Computed values

interstitial O in amorphous In-Ga-Zn oxide (In:Ga:Zn = 3:2:1), at a site where it rests at charge 0 as a peroxide ion, with O bonded to Ga at 1.91 Å, In at 2.16 Å, and O bonded to Zn at 1.98 Å, Ga at 2.01 Å, Fermi level at the conduction band minimum, against ½O2 by HSE06 hybrid DFT (remark: a learned potential made the glass; not checked against measurements, and a related check on crystals missed; a single hole may be bound too weakly; one site in one model) => formation energy (charge -1) 0.46 eV
CHCCH adsorbed on Mo(111) by optB88-vdW//rev-vdW-DF2 (remark: the same calculation in rev-vdW-DF2 missed its lab check) => formation energy (against CH4(g) and H2(g)) 2.44 eV
Rh(CH3C(O)CHC(CH2)O)(CO)2 adsorbed on Si-terminated MnP-type RhSi(011) (axes b < a < c) by r²SCAN+rVV10//rev-vdW-DF2 (remark: the same calculation in rev-vdW-DF2 missed its lab check) => formation energy (against Rh(s), CH4(g), H2O(g) and H2(g)) 7.87 eV
interstitial molecular O2 in amorphous indium zinc oxide (In:Zn = 5:1), void-adjacent site where it sits as triplet O2 in charge state 0, neither O bonded to a metal, EF at the CBM, relative to O2 gas by HSE06 hybrid DFT (remark: a learned potential made the glass; not checked against measurements, and a related check on crystals missed; without dispersion; one site in one model; includes a lasting rearrangement of the glass) => formation energy (charge -2) 0.79 eV